First-principles data

We ran r²SCAN on cubic antiperovskite Ca₃SbN and found that its electric field gradient Vzz at Ca is -9.39 ×10²¹ V/m², its quadrupole asymmetry parameter for calcium is 0.00, its unsigned quadrupole coupling constant (QCC) of Ca is 9.26 MHz, its highest pure quadrupole resonance frequency of calcium is 1.99 MHz, its electric field gradient Vzz at Sb is 0.00 ×10²¹ V/m² and its electric field gradient Vzz at N is 0.00 ×10²¹ V/m².
When tetragonal RhRuTiHf (P4mm) is calculated with r²SCAN, the electric field gradient Vzz at Rh is -1.82 ×10²¹ V/m² and the quadrupole asymmetry parameter for rhodium is 0.00.
When rhombohedral Fe₇MnCaSr₇O₂₄ (R3m) is calculated with r²SCAN+U, the electric field gradient Vzz at Ca is -0.10 ×10²¹ V/m², the quadrupole asymmetry parameter for calcium is 0.00, the unsigned quadrupole coupling constant (QCC) of Ca is 0.103 MHz, the highest pure quadrupole resonance frequency of calcium is 0.022 MHz, the electric field gradient Vzz at Mn is -0.10 ×10²¹ V/m² and the quadrupole asymmetry parameter for manganese is 0.00.
We ran r²SCAN on cubic RhCs₃H₆ (Fm-3m) and found that its electric field gradient Vzz at Rh is 0.00 ×10²¹ V/m², its electric field gradient Vzz at H is 1.14 ×10²¹ V/m², its quadrupole asymmetry parameter for hydrogen is 0.00, its unsigned quadrupole coupling constant (QCC) of H is 0.079 MHz and its highest pure quadrupole resonance frequency of hydrogen is 0.059 MHz.